{"compound": "Au2SiSb", "space_group": "R3m, #160", "system": "on the lattice of Au2GaSb", "method": "GGA-PBEsol", "in-plane ρλ product [10⁻¹⁶ Ω m²]": 9.153, "ρ0λ along c [10⁻¹⁶ Ω m²]": 9.582}
{"compound": "ScTi5", "space_group": "P-62m, #189", "method": "GGA-PBEsol", "in-plane ρλ product [10⁻¹⁶ Ω m²]": 15.99, "ρ0λ along c [10⁻¹⁶ Ω m²]": 20.57, "Hill-averaged Poisson ratio": 0.298, "longitudinal wave velocity of the polycrystalline aggregate [km/s]": 6.154, "aggregate shear-wave velocity VS [km/s]": 3.302, "Debye characteristic temperature from elastic data [K]": 421.8}
{"compound": "TiCu2Sn", "space_group": "P4/mmm, #123", "system": "on the lattice of TiCu2Ge", "method": "r2SCAN meta-GGA", "in-plane ρλ product [10⁻¹⁶ Ω m²]": 10.54, "ρ0λ along c [10⁻¹⁶ Ω m²]": 13.79}
{"compound": "RhPt", "space_group": "R-3m, #166", "method": "DFT-LDA", "in-plane ρλ product [10⁻¹⁶ Ω m²]": 3.471, "ρ0λ along c [10⁻¹⁶ Ω m²]": 3.335}
{"compound": "MgIrZn", "space_group": "I4mm", "method": "r2SCAN meta-GGA", "in-plane ρλ product [10⁻¹⁶ Ω m²]": 16.20, "ρ0λ along c [10⁻¹⁶ Ω m²]": 11.73}
{"compound": "BaRu2GeP", "space_group": "I4mm", "method": "GGA-PBEsol", "in-plane ρλ product [10⁻¹⁶ Ω m²]": 25.10, "ρ0λ along c [10⁻¹⁶ Ω m²]": 13.50, "Hill-averaged Poisson ratio": 0.230, "longitudinal wave velocity of the polycrystalline aggregate [km/s]": 4.465, "aggregate shear-wave velocity VS [km/s]": 2.646, "Debye characteristic temperature from elastic data [K]": 323.4}
{"compound": "ZrPt2Ag", "space_group": "I4/mmm", "method": "r2SCAN meta-GGA", "in-plane ρλ product [10⁻¹⁶ Ω m²]": 18.49, "ρ0λ along c [10⁻¹⁶ Ω m²]": 10.74}
{"compound": "tetragonal Pt2Si", "system": "+2% uniaxial strain along [001], other dimensions held", "method": "r2SCAN meta-GGA", "in-plane ρλ product [10⁻¹⁶ Ω m²]": 16.92, "ρ0λ along c [10⁻¹⁶ Ω m²]": 6.584, "strain energy Es [meV per atom]": 5.404, "uniaxial stress (+ tensile, − compressive) [GPa]": 5.475}
{"compound": "CaScS2", "space_group": "P4/mmm, #123", "method": "r2SCAN meta-GGA", "in-plane ρλ product [10⁻¹⁶ Ω m²]": 15.83, "ρ0λ along c [10⁻¹⁶ Ω m²]": 17.15}
{"compound": "InAlSn2", "space_group": "P4/mmm, #123", "method": "r2SCAN meta-GGA", "in-plane ρλ product [10⁻¹⁶ Ω m²]": 6.768, "ρ0λ along c [10⁻¹⁶ Ω m²]": 11.03}
{"compound": "Ba2Zn", "space_group": "I4/mmm", "method": "r2SCAN meta-GGA", "in-plane ρλ product [10⁻¹⁶ Ω m²]": 15.84, "ρ0λ along c [10⁻¹⁶ Ω m²]": 23.58}
{"compound": "TiGaAl2", "space_group": "I4/mmm", "system": "on the lattice of ZrGaAl2", "method": "r2SCAN meta-GGA", "in-plane ρλ product [10⁻¹⁶ Ω m²]": 14.55, "ρ0λ along c [10⁻¹⁶ Ω m²]": 16.96}